According to hybrid DFT (HSE06), Si substituting for Ga (site 5 of 6) in InGa6As6Sb (space group Cm) (1 in 18) has a computed electronic gap between occupied and empty levels of 0.000 eV.
According to vdW-DF-cx, the (0 0 1) face of NbMoSi (space group Pnma) (slab thickness = 16.1 Å) (remark: doubtful: it includes the strain energy of another functional's geometry) has a specific surface energy of 2.86 J/m2.
At the v2-sregTM level, the (0 0 1) face of VNbO₄ (space group P2/c) (slab thickness = 5.0 Å) shows an IP of 4.76 eV.
According to PBEsol+DMFT, HfZrCoSi2 (space group I-4m2) has a largest lasting magnetic moment of any d shell in the paramagnetic regime of 0.515 μB, a maximum equal-time d-shell moment of 1.505 μB and a QP mass enhancement of 1.382.
At the r²SCAN+SOC level, V_Au⁰ in Mg₂RhAu (space group Fm-3m) (32-atom supercell, referenced to the pure elements) (remark: doubtful: it includes the strain energy of another functional's geometry) shows a defect formation energy of 1.54 eV.
According to PET-OMAD-S (machine-learned potential), Pb_Al (site 7 of 7) in Ti₅Al₁₁ (space group P4mm) (substituted fraction x = 1/22) has a substitution energy E_sub of 1.58 eV.
According to hybrid DFT (HSE06), the (10-10) surface of Co5Ni (space group P-62m) (3.7 Å film) (remark: doubtful: the run may have ended in a false, metastable or unconverged electronic or spin state) has an electronic DOS in a window of about ±0.2 eV centered on the Fermi energy of 0.161 states/eV per atom, a DOS spin polarization near E_F of 14.37 % and a maximum site-projected spin moment of 2.321 μB.
According to DFT (PBEsol), Mo₃Co₂NiSi₃ (space group P3m1) has a lowest optical phonon frequency at Γ (imaginary shown as negative) of 61.17 cm-1.
According to DFT (PBEsol), TiTa₂NbMo₄ (space group R-3m) has a compression modulus of 227 GPa.
At the DFT-LDA level, the (100) surface of θ-Al2O3 (space group C2/m) (11.5 Å film) shows an E_vac − E_CBM of 2.56 eV. In the lab, Al2O3 (amorphous) shows an electron affinity of 3 eV.
At the DFT (PBEsol) level, Ca_Pu⁰ in CaPuO₄ (space group R-3m) (24 atoms per supercell) (remark: doubtful) shows an electronic DOS in a window of about ±0.4 eV centered on the Fermi energy of 0.389 states/eV per atom, a DOS spin polarization near E_F of -1.90 %, a net spin magnetization integrated over the cell of 3.937 μB and a maximum site-projected spin moment of 0.987 μB.
At the DFT (r2SCAN) level, NaBi₂ (space group Fd-3m) shows an a of 9.333 Å.